Computed values

Calculations on Ni2Co in #62 with r2SCAN yield a volume of 11 Å³/atom.

Calculations on CsH2AsO4 in #4 with HSE06 yield a theoretical minimum vertical gap between the valence and conduction bands of 6.09 eV.

Calculations on KGeCl3 in P21/m with r2SCAN+rVV10 yield a theoretical energy band gap of 3.9 eV.

Calculations on LuMnCo4 in Cmmm (transition: Curie) with PBE linear response, Monte Carlo yield a Curie temperature from linear-response exchange parameters of 895 K.

With r2SCAN+U, we obtain for HfMnF6 in #63 a theoretical energy band gap of 5.1 eV.

With r2SCAN, we obtain for Pb2Rh3Rb in #191 a net magnetization of 0.0 μ_B/atom.

Calculations on PdNa6I8 in #225 (double counting: following, kelvin: 600) with PBEsol+DMFT at 600 K, paramagnetic yield a DMFT long-time local moment along one axis in the paramagnetic state, maximum over sites of 1.1 μ_B and a largest DMFT instantaneous on-site magnetic moment (z component) of 1.27 μ_B.

Calculations on NbAl2LiO6 in #146 with r2SCANh yield a formation enthalpy of -3.0 eV per atom.

Calculations on SnAs2S in Pmn21 with r2SCAN yield an electronic part of the relative permittivity at the r²SCAN level of 14.41.

Calculations on BiCsSI2 in #11 with HSE06 yield a theoretical minimum vertical gap between the valence and conduction bands of 2.26 eV.

Calculations on Re2ScO6 in #136 with r2SCAN yield a largest local moment of 0.99 μ_B, a saturation magnetic polarisation J_s of 0.00 T, an absolute value of the spin polarization at E_F of 0.0 % and an energy gain of the FM state over the most stable alternative spin configuration of -102.9 meV per magnetic atom.

With PBE, we obtain for Nb2CS2 in P63/mmc a net magnetization of 0.0 μ_B/atom.

With HSEsol, we obtain for Ba2LiNaP2 in #72 a formation enthalpy of -1.0 eV per atom.

Measurements on Mn2SiO4 (olivine, Pnma) find a density of 4.04 g/cm³. Calculations on Mn2SiO4 in #227 with r2SCAN yield a crystallographic density D_x of 4.62 g/cm3 and an atomisation energy per atom of 5.57 eV per atom.

With r2SCAN, we obtain for AlAuHf in #91 (non-spin-polarized) a volume of 18 Å³/atom.

With r2SCAN, we obtain for NiV2B6 in #191 a volume of 8 Å³/atom.

With r2SCANh, we obtain for Ge2SiO6 in #5 a theoretical energy band gap of 5.9 eV.

Calculations on FeBaSi2O6 in #139 with r2SCAN yield a volume of 14 Å³/atom.

Calculations on CrTi2C3 in #71 with r2SCAN yield a net magnetization of 0.0 μ_B/atom.

With r2SCAN+U, we obtain for V3Li2O7 in #1 a crystallographic density D_x of 3.73 g/cm3 and a decomposition energy (negative if stable) of 68 meV atom⁻¹.

With r2SCAN, we obtain for YCu4In in F-43m an incompressibility of 116 GPa, a modulus of rigidity of 57 GPa and a modulus of elasticity of 148 GPa.

Calculations on Mn3Na2Cl8 in #166 with r2SCAN+U yield a theoretical energy band gap of 4.2 eV.

Calculations on Fe2CuNaS4 in #31 with r2SCAN yield a formation enthalpy of -0.7 eV per atom.

Calculations on MgRbSiSe3 in #8 with r2SCAN+rVV10 yield a theoretical energy band gap of 2.7 eV.